We ran PBEsol on r2SCAN+rVV10 geometries on a free-standing (101) film of 6 cation layers cut from tetragonal (P42/nmc) HfO2 (indexed on a 3.6 × 3.6 × 5.2 Å cell, bare, doped with 1 Be for Hf and 1 O vacancy per 45 Å² cell, dopants in the second cation layer) (remark: the same calculation in r2SCAN+rVV10 missed its lab check; the doped film is only metastable; the doped film is only metastable with the dopants in the middle) and found that its segregation energy from the film's middle (negative if favorable) is -1.488 eV per Be.